First-principles data

- Ca₃Ti₂O₇ (I4/mmm), (100) surface plane, Ca₃Ti₂O₇-terminated, with Ca₃Ti₂O₇ beneath, from the bulk band edges: DFT-HSE06 ionization potential 5.77 eV
- BaSr₂Mn₂Si₄O₁₄ (C2), (100) surface plane, terminated by a half layer of BaMn₂, with 2 O beneath, from the bulk band edges: r2SCAN+U ionization potential 4.52 eV